First-principles data

We ran r2SCAN+rVV10 on a surface Co atom (bonded to 9 Co, and to O of the adsorbate; level with the adsorbate-free surface's top heavy atom; one of 3 alike) beside the adsorbed product of the step MoOCl4 → MoOCl3* + Cl* on bare Co(0001) (coverage 1.19 per nm²) (remark: the product may have lower forms) and found that its length of the shortest cobalt–cobalt bond is 2.39 angstrom, its maximum Co–Co bond length is 2.57 angstrom and its length of the Co-O bond to the adsorbed species is 1.96 angstrom.